First-principles data

crystal & case & functional & remark & cluster binding energy per atom vs. separated adatoms on the surface (positive = bound) [eV] & E/atom above the bulk metal [eV] & E$_{b}$/n relative to isolated gas-phase atoms (positive = bound) [eV] \\
\hline
Rh 2-atom cluster on dimerized Ge(100)-(2×1) carrying a single H on every dimer atom & lowest-energy structure found, surface reactions included & PBEsol & the same calculation in r2SCAN+rVV10 missed its lab check; may include a change of the surface itself; it reacts with the surface, and a lower structure may well be missing & 0.46 & 1.11 & 5.56 \\